Within LAK, BaAlAsPO8 [P3m1, trigonal] (remark: doubtful: it includes the strain energy of another functional's geometry) is found to have a formation enthalpy of -2.44 eV/atom.

TiTaNi2Si2 [Amm2] was studied in DFT-LDA (remark: doubtful: it includes the strain energy of another functional's geometry), where its formation enthalpy equals -0.43 eV/atom.

Within r2SCAN+D3(BJ), alpha-technetium trichloride is found to have a formation enthalpy of -0.96 eV/atom.

Within HSE, Fe3Sn [P6_3/mmc, hexagonal] (remark: doubtful: it includes the strain energy of another functional's geometry) is found to have a formation enthalpy of 0.07 eV/atom.

YLuCl6 [Fm-3m, cubic] was studied in r²SCAN, where its formation enthalpy equals -2.51 eV/atom.

Within rMS-RPBEl, Sc3AgAu2Al3 [P31c] (remark: doubtful: it includes the strain energy of another functional's geometry) is found to have a formation enthalpy of -0.72 eV/atom.

Within GGA-PBEsol, Pb4O2SBr2 [C2/m] is found to have a formation enthalpy of -1.02 eV/atom.

A 2D form of ordered PtS0.5Se0.75Te0.75 [Cm, monoclinic] (1 monolayer) was studied in rVV10, where its formation enthalpy equals -0.26 eV/atom.

PbSnTeS [Pmmm] was studied in GGA-PBEsol, where its formation enthalpy equals -0.33 eV/atom.

Co2Ni3Pt5Cu6 [P1] was studied in r²SCAN, where its formation enthalpy equals -0.05 eV/atom.

Within HSE, Ti3Ni2AgAl15 [Cm, monoclinic] is found to have a formation enthalpy of -0.17 eV/atom.

Within r²SCAN, iron indium selenide (FeIn2Se4) [I-42m, tetragonal] is found to have a formation enthalpy of -0.60 eV/atom.